Simulation summary

anatase (titanium dioxide), Co(Ti) center, charge +2, spin 3/2, about C1 symmetry, nucleus: Ti with 6 O at 1.86 to 2.32 Å, 3.13 Å from the atom with the most spin by DD-PBE0 on HSE06 geometries (remark: not checked against measurements; a lower, rearranged state exists) → C_Q(⁴⁷Ti) 28.3 MHz